| crystal | symmetry | system | measured | functional | remark | result |
|---|---|---|---|---|---|---|
| LiScSnPbO₆ | R3, no. 146 | - | - | DFT-LDA | doubtful: it includes the strain energy of another functional's geometry | formation enthalpy -2.30 eV/atom |
| L12 Al₃Y | Pm3̄m, no. 221 | - | - | DFT (r2SCAN) | - | mean atomic volume 19.1 Å3/atom |
| Co₅Al | Amm2, no. 38 | - | - | BLYP | - | calculated bandgap energy 0.00 eV |
| Zn₂CdHgS₃Se | Pm, no. 6 | - | - | SevenNet-l3i5 (machine-learned potential) | - | vt (polycrystal) 1.860 km/s; θD from elastic constants 215.6 K |
| BaInGeH | P3m1 | - | - | hybrid DFT (HSE06) | - | formation enthalpy -0.51 eV/atom |
| CaSnBr₄ | C2/m, no. 12 | - | - | r2SCAN+rVV10 | - | effective mass of electrons 0.57 m_e |
| NaCuAl₂Se₄ | I4̄, no. 82 | - | - | PET-MAD-S 1.6+D3(BJ) (machine-learned potential) | - | formation enthalpy -0.94 eV/atom |
| NbTi₃Ge₂ | I4mm, no. 107 | - | - | vdW-DF3-opt2 | - | mean density of states in a window of roughly ±0.2 eV centred on EF 0.767 states/eV per atom |
| Sc₃Sb₂Se | Immm, no. 71 | - | - | DFT (PBEsol) | - | mean density of states in a window of roughly ±0.2 eV centred on EF 0.373 states/eV per atom |
| Cs3RbNa2P2 | P3m1 | - | - | hybrid DFT (HSE06) | doubtful: it relaxed to a cell whose proportions differ from the given one's by over 8% | mean atomic volume 40.4 Å3/atom |
| Rh | P6₃/mmc, no. 194 | +2% biaxial strain in the (0001) plane, other dimensions held | - | DFT (r2SCAN) | - | product of resistivity and electron mean free path in the ab plane 4.412 10⁻¹⁶ Ω m²; c-axis resistivity–mean free path product 3.621 10⁻¹⁶ Ω m²; total energy per atom referenced to zero strain 21.96 meV atom⁻¹; direction-averaged in-plane stress σip (positive for tension) 11.79 GPa |
| Li₂BeGeSe₄ | I4̄, no. 82 | on the lattice of Li2BeSiSe4 | - | hybrid DFT (HSE06) | - | calculated minimum direct band gap 3.294 eV |
| ZnSnSSe | R-3m | - | - | hybrid DFT (HSE06) | - | mean atomic volume 21.6 Å3/atom |
| Zr₂NbNi₂ | Immm, no. 71 | - | - | hybrid DFT (HSE06) | - | mean atomic volume 17.1 Å3/atom |
| BaZnBiBr | R3̄m, no. 166 | - | - | DFT (PBEsol) | without LO-TO splitting | highest optical phonon frequency at Γ 135 cm^-1 |
| CoNiGa2 | P4/mmm | - | - | SevenNet-0 (machine-learned potential) | - | lowest optical phonon frequency at Γ (imaginary shown as negative) 61.93 cm^-1 |
| SrYZn₂Ga₂ | P3̄m1, no. 164 | - | - | DFT (PBEsol) | - | formation enthalpy -0.52 eV/atom |
| hexagonal close-packed Ni | - | +4.5% shear strain between [1-100] and [11-20] | unstrained Ni (fcc, Fm-3m): saturation moment per atom 0.606 μB (0 K) | HSE12 | - | net spin moment 0.97 Bohr magnetons per atom |
| Ag₈TeSe₃ | P1, no. 1 | - | - | DFT (r2SCAN) | - | mean atomic volume 20.9 Å3/atom |
| La₂AlCd | P4/mmm, no. 123 | - | - | DFT (PBEsol) | - | formation enthalpy -0.33 eV/atom |
| Cd₃HgBi₄As₄ | P3m1, no. 156 | - | - | DFT (PBEsol) | - | mean density of states in a window of roughly ±0.4 eV centred on EF 0.407 states/eV per atom; G_VRH 18.29 GPa; Young's modulus (Voigt–Reuss–Hill average) 48.34 GPa; single-crystal elastic constant C11 76.80 GPa; single-crystal elastic constant C12 24.86 GPa; single-crystal elastic constant C13 36.17 GPa |
| RhCu₇ | Fm3̄m, no. 225 | - | - | PBEsol+SOC | - | mean density of states in a window of roughly ±0.2 eV centred on EF 0.472 states/eV per atom |
| ScIn₃O₄Cl₂Br₂ | Fmm2, no. 42 | - | - | r2SCAN+D3(BJ) | - | effective mass of electrons 0.37 m_e |
| CaZn₄O₅ | I4/mmm, no. 139 | - | - | hybrid DFT (HSE06) | - | mean atomic volume 10.6 Å3/atom |
| NaHf₂N₃ | P3̄m1, no. 164 | - | - | hybrid DFT (HSE06) | - | calculated minimum direct band gap 3.778 eV |
| RuPt | P4/mmm, no. 123 | - | - | DFT (PBEsol) | - | mean density of states in a window of roughly ±0.2 eV centred on EF 1.362 states/eV per atom; average Fermi velocity 4.962 10⁵ m/s |
| SiPtO₄ | P2/m, no. 10 | - | - | hybrid DFT (HSE06) | - | calculated minimum direct band gap 1.901 eV |
| thortveitite-type Sc₂Ge₂O₇ | C2/m, no. 12 | - | - | DFT-LDA | - | formation enthalpy -2.88 eV/atom |
| Au₂SbAsS₄ | P1, no. 1 | -3% biaxial strain in the (010) plane | - | DFT (PBEsol) | doubtful | static dielectric constant κ 22.2 |
| HfV₂TaC₄ | Pmm2, no. 25 | - | - | SOGGA | - | calculated bandgap energy 0.00 eV |
| Ta2VRh | P4/mmm | - | - | hybrid DFT (HSE06) | - | mean atomic volume 15.6 Å3/atom |
| Zr₂VB₄ | Immm, no. 71 | +2.4% biaxial strain in the (001) plane, other dimensions held | - | r2SCAN+rVV10 | - | mean density of states in a window of roughly ±0.2 eV centred on EF 0.473 states/eV per atom; total energy per atom referenced to zero strain 18.68 meV atom⁻¹; direction-averaged in-plane stress σip (positive for tension) 10.89 GPa |